DFT results

crystal	system	method	remark	transition level above valence band of orthorhombic Hf0.5Zr0.5O2 (+2/+1) [eV]	transition level above valence band of orthorhombic Hf0.5Zr0.5O2 (+1/0) [eV]
an O vacancy with added 2 H near the interface of orthorhombic Hf0.5Zr0.5O2(100) on amorphous Al2O3	0.7 Å into the amorphous Al2O3 from interface 1	HSE06	one site in one model; a metastable level; this method missed its lab check	5.00	2.68